Simulation summary

Q: What does rev-vdW-DF2 give for Mo(C₆H₆)(CO)₃_ads on molybdenum (110)?
A: The adsorption-induced change in zero-point energy is -0.07 eV, the net charge of the adsorbed species by Bader analysis is -2.74 e, the ΔΦ_ads at an area of 1.75 nm² per adsorbate is -0.91 eV and the wavenumber of the stiffest harmonic adsorbate mode is 3120 cm⁻¹.